DFT results

Crystal & Case & Method & Remark & Result \\
\hline
Si0.5Ge0.5(100)-(2×1), with one Cl on each dimer atom & Al atom (in C2H6Al; bonded to 2 C, and to 2 Cl of the surface) of reacted AlMe3 (split into C2H6AlCl (with Cl from the slab, on Cl) and CH3 (on Si)), coverage 0.82 per nm² & PBEsol ΔSCF on r2SCAN+rVV10 geometries & not checked against measurements; one random arrangement of the alloy; other products may be lower & Al 2p3/2 core-level shift vs. Al bonded to 3 C in gas-phase Al(CH3)3 -0.54 eV \\
hydroxylated α-Al$_2$O$_3$(0001) slab carrying 15.3 bridging OH groups per square nanometer of surface & Al atom (in C2H6Al; bonded to 2 C, and to 2 O of the surface) of the adsorbed product of the step O-H* + AlMe3 → O-AlMe2* + CH4, adsorbed at a surface density of 0.73 × 10¹⁴ per cm² & PBEsol ΔSCF on r2SCAN+rVV10 geometries & its lab check passed, but had no case like this; the product may have lower forms & ΔBE(Al 2p3/2) vs. the substrate peak -0.11 eV \\
AlN(0001), with three F for every four top Al atoms & surface Al atom (bonded to 3 N and F; 1.8 Å below the adsorbate-free surface's top heavy atom) beside reacted SiH2Cl2 (split into ClH2Si (on Al and F) and Cl (on Al)), coverage 1.00 per nm² & PBEsol ΔSCF on r2SCAN+rVV10 geometries & its lab check passed, but had no case like this; the slab has an unscreened polarization field; the slab's own field lowers the top's lines by roughly 0.55 eV against the substrate's; other products may be lower & ΔBE(Al 2p3/2) vs. the substrate peak 0.81 eV \\